{"compound": "moly disilicide", "system": "surface step with line direction [1-11] on the (110) plane, C11b structure, unreconstructed, monolayer-high step", "method": "LDA on rescaled PBEsol geometries", "remark": "not checked against measurements; not resolved from the numerical error", "step-step interaction coefficient A (energy per unit length A/w², terrace width w) [meV Å]": 75}